Computed values

LAK on r2SCAN geometries run on amorphous oxide with a metal composition of In:Ga:Zn = 3:1:1, O atom (bonded to 2 In, 1 Ga and 1 Zn; 2.59 Å from the defect) at an O vacancy holding one H (charge -1; as H on metal; the missing O was bonded to 3 In and 1 Ga; nearest metals Ga at 1.7 Å, In at 2.4 Å, In at 2.6 Å, In at 2.9 Å and In at 3.4 Å) (remark: such values missed their lab check; a learned potential made the glass; it may ionize in a larger cell; metals trap two of the electrons, and in HSE06 such forms are almost never as stable as charge +1; includes a lasting rearrangement of the glass) finished: oxygen-17 quadrupolar coupling C_Q = 1.97 MHz
PBEsol run on face-centered cubic cobalt, substitutional magnesium dopant finished: solute local moment = -0.1 μB, total magnetization change on defect formation = -2.9 μB
PBE0-D3(BJ)/SMD//B3LYP-D4 run on rupture of the Si–N linkage of SiF₃-N(SiH₃)₂, a molecular model of silicon nitride, by HF together with acetic acid in aqueous medium, explicit solvation by 3 extra waters, 1 molar etchant in preassociated form, associative channel (remark: this method missed its lab check; in ωB97M-V/SMD it lies below a neighboring minimum, so is no barrier from that side) finished: TS4 Gibbs energy ΔG referenced to the separate reactants at 25 °C (transfer of hydrogen) = -17.2 kJ mol⁻¹
r2SCAN run on amorphous oxide with a metal composition of In:Ga:Zn = 5:1:6, O atom (bonded to 1 In, 1 Ga and 2 Zn; 2.67 Å from the defect) at an O vacancy holding one H (charge +1; as H on metal; the missing O was bonded to 1 In, 1 Ga and 1 Zn; nearest metals Zn at 1.8 Å, Ga at 2.0 Å, In at 2.7 Å, Zn at 3.3 Å and Zn at 3.4 Å) (remark: not checked against measurements; a learned potential made the glass; without the cell's charged background, about 0.2 eV higher per unit of positive charge; with the core hole its sign may differ) finished: O 1s BE shift (initial state only) vs. mean O BE of the defect-free film = 0.37 eV, O 1s binding energy shift in the initial-state approximation, relative to the same atom without the defect = 0.13 eV